Simulation summary

C dangling bond (backed by three C, a C on a Si site of the top layer) with P in place of the C near the interface of SiO2 on the polar faces of 4H-SiC (model 4), d = 1.1 Å into 4H-SiC, interface 1: SiO₂/Si-face 4H-SiC(0001) by HSE06 hybrid DFT (remark: one site in one model; not checked against measurements) -> passivation reaction energy (negative if exothermic) exchanging atoms with black P and graphite (Fermi level at mid-gap of 4H-SiC) -2.78 eV
gas-phase dissociation ZrCp2Me⁺ → ZrCpMe⁺ + Cp by ωB97M-V//ωB97X-D3(BJ) (remark: not checked against measurements) -> dissociation energy at 0 K 4.77 eV
elementary step SiI* + H* → HI* + Si* on tetragonal MoSi₂(112) with Si termination by harmonic transition-state theory on r²SCAN+rVV10//rev-vdW-DF2 (remark: the same calculation in rev-vdW-DF2 missed its lab check on barriers; the surface itself rearranges; only an estimate, as no saddle converged) -> common logarithm of the rate constant of the forward reaction in s⁻¹ per site, at 200 °C and unit coverages -2.2, common logarithm of the rate constant of the forward reaction in s⁻¹ per site, at 300 °C and unit coverages 0.5, common logarithm of the rate constant of the forward reaction in s⁻¹ per site, at 400 °C and unit coverages 2.3
aqueous cleavage of the Si-O bond of Si(CH(CH3)2)(OH)2-OSiH3 (a cluster model of a low-k film or a silane's monolayer) by OH⁻, plus 3 explicit H2O, etchant conc. 1 M, proceeding associatively by ωB97M-V/C-PCM//B3LYP-D4 (remark: this method missed its lab check) -> effective activation Gibbs energy at 25 °C (maximum rise above the lowest preceding minimum, reactants included) 54.9 kJ mol⁻¹, log10 of the Eyring rate constant per bond (s⁻¹) at 25 °C and 1 M etchant 3.2
amorphous InGaZnO4 of low density (5.53 g/cm³), O atom (bonded to 3 In at 2.00 to 2.10 Å), defect-free, quenched sample 3 by HSE06 on r²SCAN geometries (remark: such values missed their lab check; a learned potential made the glass) -> nuclear quadrupole coupling constant C_Q of ¹⁷O 6.49 MHz
α-quartz silica, Te_O, energetically preferred configuration in each charge state by HSE06 hybrid DFT (remark: not checked against measurements) -> donor level (+/0) above E_v 2.75 eV, pressure coefficient of the energy separation from the VBM up to the (+1/0) level 109 meV/GPa, pressure coefficient of E_C − ε(+1/0) -4 meV/GPa
wurtzite GaN [P63mc], Fe on Ga's site, charge -1, spin 2, about Cs symmetry, nucleus: Ga with 4 N at 1.90 to 1.96 Å, 3.18 Å from the atom with the most spin, mean of 2 alike by PBEsol on HSE06 geometries (remark: not a gapped ground state in this method; the isotropic part lacks core polarization) -> A_iso(⁶⁹Ga) 6.58 MHz, axial hyperfine coupling constant b of ⁶⁹Ga (with A∥ = a + 2b) 0.56 MHz
aqueous conversion of [Fe(C2H4NO2)2(H2O)2]⁺ (octahedral, sextet, ligand bound by 2 amine N and 2 carboxyl O) to [Fe(C2H4NO2)(C2H5NO2)(OH)(H2O)3]⁺ (octahedral, sextet, ligand bound by 1 amine N and 1 carboxyl O, protonated at amine N), balanced by liquid water; ligand, in any protonation state: glycinate by PBE0-D3(BJ)/SMD//B3LYP-D4 with no outer waters (remark: not checked against measurements) -> ΔG° at 25 °C 29.7 kJ mol⁻¹
free pair of neutral sodium and cobalt atoms, in the lowest electronic state located by scalar-relativistic r²SCAN -> energy separation of the two lowest-lying electronic configurations found at an internuclear distance of 0.3 Å 0.73 eV, energy separation of the two lowest-lying electronic configurations found at an internuclear distance of 1.2 Å 0.28 eV, energy separation of the two lowest-lying electronic configurations found at an internuclear distance of 1.3 Å 0.52 eV, energy separation of the two lowest-lying electronic configurations found at an internuclear distance of 1.4 Å 0.91 eV, energy separation of the two lowest-lying electronic configurations found at an internuclear distance of 1.5 Å 0.82 eV, energy separation of the two lowest-lying electronic configurations found at an internuclear distance of 1.6 Å 0.65 eV
bare Ru(0001) surface, ordered monolayer of the carboxylic acid C12H24O3 (R-COOH → RCOO* + ½ H2, R = 11-hydroxyundecyl), packing density 5.29 molecules/nm², 1 per supercell by optB88-vdW on rev-vdW-DF2 geometries (remark: not checked against measurements; noisy by about 0.05 eV) -> substrate workfunction (WF) before SAM deposition 5.31 eV
AlN (wurtzite), B content 16.7% of all cation sites, B in alternate (0001) layers only, no applied stress, Al₄₀B₈N₄₈ supercell, polarization reversed uniformly by way of the layered hexagonal phase by DFT-LDA -> half the switched polarization along c 146.0 μC/cm2
removal of one bromine atom from an isolated FeBr(CO)₃ molecule to leave Fe(CO)₃ by ωB97M-V//ωB97X-D3(BJ) (remark: not checked against measurements; a ground state's spin is unsure) -> bond dissociation energy D_0 3.07 eV
heavily Al-doped 4H-SiC (P6_3mc) with 2.78% substitution on the Si sublattice (1.3×10²¹ cm⁻³), neutral dopant in a periodic supercell, hexagonal site with 4 C neighbors, undoped r2SCAN lattice parameters, 3m site symmetry, without SOC by TASK on r²SCAN geometries (remark: the same calculation in HSE06 missed its lab check; another form is close in energy, and other methods may prefer it) -> optical m* for p-type carriers 1.10 m_0, ω_p (unscreened) 1.30 eV
a-Si₃N₄ with 4.3 NH₂/nm² and 4.3 NH/nm², reaction [C2H3O2]* + MoF6 → F* + [C2H3O2]MoF5 at a full inhibitor layer of acetic acid (bound by AcOH + NH2* → C2H3O2* + NH3; 4.3 per nm²), less one molecule per cell,, slab cell with a surface area of 1.16 nm² by optB88-vdW//r²SCAN+rVV10 (remark: not checked against measurements; its edge-sharing tetrahedra may be unusually reactive; one patch of a glass that a learned potential made; the slab has a lower form) -> reaction energy including product desorption, relative to the separated reactants 0.00 eV
perovskite phase of SrSnO₃, pseudomorphic (001) layer, equibiaxial strain -1%, crystal symmetry P21/m by GGA-PBEsol (remark: not checked against measurements) -> calculated E_g 2.1 eV
clean Si(100)-p(2×2) with buckled dimers, P atom (bonded to 3 H, and to Si of the surface) of intact adsorbed PH3, adsorbed at an areal density of 0.85/nm² by PBEsol ΔSCF on r²SCAN+rVV10 geometries (remark: its lab check passed, but had no case like this) -> binding energy E_b of the phosphorus 2p3/2 level with respect to the vacuum level of the surface without adsorbates (calibrated to one measured line) 136.75 eV